First-principles data

Crystal; Symmetry; System; Functional; Remark; E_form [eV]
Ba₃NaSbO₆; R-3c; neutral O-site vacancy, 44-atom cell, from the pure elements; hybrid DFT (HSE06); doubtful: it includes the strain energy of another functional's geometry; 4.32
Mg₂CaAsSb; P3m1; neutral Sb-site vacancy, 45-atom cell, from the pure elements; PET-MAD-S 1.6 (machine-learned potential); -; 2.87
manganese iron boride (MnFe₃B₄); Pmm2; neutral Mn-on-Fe antisite defect (site 2 of 3), 32-atom cell, from the pure elements; PET-OMat-S (machine-learned potential); -; -0.28
Ga₂In₄Se₅S; P3m1; neutral S-on-Se antisite defect (site 2 of 5), 36-atom cell, from the pure elements; HSE06+D3(BJ); doubtful: it includes the strain energy of another functional's geometry; -0.24
W3MoS4Se2Te2; P3m1; neutral Mo-on-Se antisite (site 2 of 2), 36-atom cell, from the pure elements; r²SCAN+rVV10; -; 4.86
Ti-Pd-In compound TiPdIn; P6₃/mmc; neutral interstitial N atom, 36-atom cell, from the pure elements; MACE-MPA-0 (machine-learned potential); -; -0.04
Hf-Rh-Ni-Sn compound HfRhNiSn; F-43m; neutral Rh-on-Hf antisite defect, 32-atom cell, from the pure elements; rMS-RPBEl; doubtful: it includes the strain energy of another functional's geometry; 2.11
Pb₃SSe₂; P-1; neutral Pb-site vacancy (site 3 of 4), 24-atom cell, from the pure elements; DFT (PBEsol); -; 2.19
cadmium zinc selenide (CdZn₆Se₇); R3m; neutral Se-site vacancy (site 4 of 7), 42-atom cell, from the pure elements; DFT (LDA); doubtful: it includes the strain energy of another functional's geometry; 3.76
PdAu3In3Sn3; P3m1; neutral Pd-on-Sn antisite (6-fold site), 30-atom cell, from the pure elements; r²SCAN+rVV10; -; 0.45
lead cadmium tin telluride (PbCdSnTe₃); P1; neutral Cd-site vacancy (site 1 of 2), 36-atom cell, from the pure elements; MACE-MPA-0 (machine-learned potential); -; 0.80
calcium scandium copper selenide (CaScCuSe₃); P2₁/m; neutral interstitial Li atom, 24-atom cell, from the pure elements; MACE-MPA-0 (machine-learned potential); -; -0.56
Ti-Fe-Al compound Ti₃Fe₂Al; P4/mmm; neutral Ti-on-Al antisite defect, 24-atom cell, from the pure elements; DFT (PBEsol); -; 0.59
Pd13Ag3; Amm2; neutral Pd vacancy (site 3 of 7), 32-atom cell, Pd-rich; TM; doubtful: it includes the strain energy of another functional's geometry; 1.81
MoWSe₂Te₂; Pmm2; neutral Mo-site vacancy (next to 4 Se and 2 Te), 24-atom cell, from the pure elements; rVV10; -; 3.70
indium gallium selenide (In₃GaSe₄); P1; neutral Se-site vacancy (site 2 of 8), 32-atom cell, from the pure elements; DFT (LDA); doubtful: it includes the strain energy of another functional's geometry; 2.30